[LDA] trigonal BaSr2Al2MoO9 [P-3m1, no. 164] (remark: doubtful: it includes the strain energy of another functional's geometry): ΔE_mix vs. P-3m1 Sr3Al2MoO9 and P-3m1 Ba3Al2MoO9 = 10.05 meV/atom